Computed values

CHC(C)CHO adsorbed on Ir(100) by RPBE//rev-vdW-DF2 (remark: the same calculation in rev-vdW-DF2 missed its lab check) => formation energy E$_f$ with respect to gaseous CH$_4$, H$_2$O and H$_2$ 6.27 eV
CH$_3$O adsorbed on Ru(0001) precovered with 1.3 hfac per nm², 1.59 nm² cell, hfac: hexafluoroacetylacetonate by rev-vdW-DF2 (remark: this method missed its lab check on clean surfaces) => formation energy E$_f$ with respect to gaseous CH$_4$, H$_2$O and H$_2$ 0.14 eV
CHOH coadsorbed with EtCp on Rh(111) (EtCp preadsorbed at 1.9 nm⁻²), simulation cell of 1.57 nm² in the surface plane by rev-vdW-DF2 (remark: this method missed its lab check on clean surfaces) => formation energy E$_f$ with respect to gaseous CH$_4$, H$_2$O and H$_2$ 1.27 eV